| Compound | Space group | System | Theory | Remark | Overall reaction energy per atom removed [eV] |
|---|---|---|---|---|---|
| α-AlF₃(01-12) at its fivefold-coordinated site | - | reaction Al* + 3 F* + 2 Ga(NMe2)3(g) → Al vacancy + AlF(NMe2)2(g) + 2 GaF(NMe2)2(g) at a top Al atom (originally bonded to 5 F), 1.92 nm^2 surface supercell | r²SCAN+rVV10 | this method missed its lab check on which materials etch | 6.24 |
| (01-12) facet of InF₃ | - | reaction In* + 3 F* + 3 HCOOH(g) → In vacancy + In(HCOO)3(g) + 3 HF(g) at a top In atom (originally bonded to 6 F), 1.17 nm^2 surface supercell | ωB97M-V//r²SCAN+rVV10 | r2SCAN+rVV10 missed its lab check on which materials etch | 3.46 |
| (110) facet of ZnF₂ | - | reaction Zn* + 2 F* + H2(g) → Zn vacancy + ZnHF(g) + HF(g) at a top Zn atom (originally bonded to 5 F), 1.65 nm^2 surface supercell | rev-vdW-DF2//r²SCAN+rVV10 | r2SCAN+rVV10 missed its lab check on which materials etch | 3.31 |
| amorphous Al₂O₃ (7.2 F nm⁻²) | - | reaction Al* + 3 F* + HCOOH(g) → Al vacancy + AlF2(HCOO)(g) + HF(g) at a top Al atom (originally bonded to 2 O and 2 F), 1.11 nm^2 surface supercell | HSE06-D3(BJ)//r²SCAN+rVV10 | r2SCAN+rVV10 missed its lab check on which materials etch; one patch of a glass that a learned potential made; the surface is metastable, as it has a lower form | 2.87 |
| β-ZrF₄ (100) surface | - | reaction Zr* + 4 F* + HBr(g) → Zr vacancy + ZrF3Br(g) + HF(g) at a top Zr atom (originally bonded to 6 F), 1.54 nm^2 surface supercell | rev-vdW-DF2//r²SCAN+rVV10 | r2SCAN+rVV10 missed its lab check on which materials etch | 2.79 |
| bulk YF₃ crystal | Pnma | etch reaction YF3(s) + 2 Hacac(g) → YF(acac)2(g) + 2 HF(g) | HSE06-D3(BJ)//r²SCAN+rVV10 | only r2SCAN+rVV10 has a lab check's verdict | 3.23 |
| fluorinated monoclinic ZrO2(-111), with 18.0 F per nm² | - | reaction Zr* + 4 F* + 2 C2H6(g) → Zr vacancy + ZrF2(C2H5)2(g) + 2 HF(g) at a top Zr atom (originally bonded to already come out onto the surface, 6.4 Å from its site, and has 6 F), in a rebuilt form of the surface, 1.33 nm² cell | RPBE//r²SCAN+rVV10 | r2SCAN+rVV10 missed its lab check on which materials etch; the surface has many rebuilt forms, and lower ones may exist; the surface is metastable, as it has a lower form | 5.99 |
| bulk HfF₄ crystal | C2/c | etch reaction HfF4(s) + PMe3(g) → HfF4(PMe3)(g) | HSE06-D3(BJ)//r²SCAN+rVV10 | only r2SCAN+rVV10 has a lab check's verdict | 1.41 |